First-principles data

* NpSi2 (neptunium disilicide) (#15), +4.5% biaxial strain parallel to (001), zero out-of-plane strain: DFT-r2SCAN calculated band gap 0.00 eV
* PbAg2GeO4 (#23): DFT-HSE06 (remark: doubtful: it includes the strain energy of another functional's geometry) energy of formation -0.93 eV per atom
* Fe3AlSiGe (#123): DFT (LDA) density of states within about 0.4 eV of the Fermi level 0.670 states/eV per atom
* cesium manganese iron chloride CsMnFeCl6 (#163): HSE12s (remark: not the ground state; doubtful: it includes the strain energy of another functional's geometry) energy relative to the P312 order -0.092 meV/atom
* Sc4TiAsTe2 (#10): DFT-r2SCAN (remark: not the ground state) longitudinal speed of sound in a polycrystal 4.337 km/s, transverse speed of sound in a polycrystal 2.224 km/s, elastic Debye temperature 256.9 K
* Sr4PBiSe (#107): DFT-r2SCAN mean electron mass 0.12 electron masses
* LuRu2GeSi (#107): DFT-r2SCAN density of states within about 0.2 eV of the Fermi level 0.471 states/eV per atom
* Ni2CuAl3 (P3m1), on the lattice of Ni2AgAl3: DFT-r2SCAN density of states within about 0.2 eV of the Fermi level 0.457 states/eV per atom, shear modulus (Hill average) 44.25 GPa, Young's modulus (Hill average) 114.8 GPa, elastic constant C11 148.1 GPa, elastic constant C12 79.48 GPa, elastic constant C13 45.68 GPa